## TiVO<sub>4</sub> (I-4m2), started as F222
WC results
remark: doubtful: it includes the strain energy of another functional's geometry
formation energy: -2.7 eV per atom

## Ba2LaPO6 (Fm-3m)
r2SCAN meta-GGA results
remark: doubtful: it includes the strain energy of another functional's geometry
formation energy: -3.0 eV per atom

## GaAlN<sub>2</sub> (P3m1)
DFT (PBE) results
remark: doubtful: it includes the strain energy of another functional's geometry
formation energy: -0.9 eV per atom

## Ba<sub>2</sub>ZrRuO<sub>6</sub> (Fm-3m)
SevenNet-l3i5 (machine-learned potential) results
formation energy: -2.5 eV per atom

## PdNi3 (Cmmm)
DFT (PBE) results
remark: doubtful: it includes the strain energy of another functional's geometry
formation energy: 0.1 eV per atom

## PbGeS<sub>2</sub> (Pmc2<sub>1</sub>)
r²SCAN+rVV10 results
remark: doubtful: it includes the strain energy of another functional's geometry
formation energy: -0.5 eV per atom

## CuAgTa<sub>2</sub>O<sub>6</sub> (R32)
DFT (PBEsol) results
formation energy: -2.0 eV per atom

## AsGa<sub>2</sub>Al<sub>5</sub>N<sub>8</sub> (P-42m)
vdW-DF results
remark: doubtful: it includes the strain energy of another functional's geometry
formation energy: -1.0 eV per atom